{"formula": "Bi2F8Sr", "sg": "C2/m, no. 12", "case": "holes", "xc": "r2SCAN with spin–orbit coupling", "peak relaxation-time-normalized power factor at 300 K [×10¹⁰ W/(m K² s)]": 10, "peak relaxation-time-normalized power factor at 600 K [×10¹⁰ W/(m K² s)]": 19, "peak relaxation-time-normalized power factor at 900 K [×10¹⁰ W/(m K² s)]": 25}
{"formula": "OSZn2", "sg": "I-42d, no. 122", "xc": "r2SCAN meta-GGA", "total (electronic + ionic) dielectric constant": 9.6}
{"formula": "CaPd2Si2", "sg": "I4/mmm, no. 139", "xc": "r2SCAN meta-GGA", "intrinsic resistivity at 300 K [micro-ohm cm]": 18.0}
{"formula": "Bi2CaSe4", "sg": "R-3m, no. 166", "xc": "r2SCAN+rVV10 and r2SCAN", "average energy of the polar longitudinal-optic modes [meV]": 19}
{"formula": "RbFe2Se3", "sg": "Cmcm", "case": "at 300 K", "xc": "r2SCAN+rVV10", "median mean free path (MFP) of heat-conducting phonons [nm]": 6.6, "median group velocity of heat-carrying phonons [km s⁻¹]": 1.4, "median lifetime of heat-carrying phonons [ps]": 4.4}
{"formula": "Au6Ca2Ge3", "sg": "P-62m, no. 189", "xc": "PBEsol with spin–orbit coupling", "intrinsic resistivity at 300 K [micro-ohm cm]": 56.0}
{"formula": "shannonite (CO4Pb2)", "xc": "r2SCAN meta-GGA", "remark": "without LO-TO splitting", "ω_max(Γ) [cm-1]": 1460}
{"formula": "α-ZnC2O4·2H2O", "xc": "r2SCAN+rVV10", "Δa/a0 in percent at a ΔV/V0 of 1%": 0.91, "percent change in lattice parameter b per 1% change in volume": 0.03, "linear strain along c (%) per 1% increase in volume": 0.36}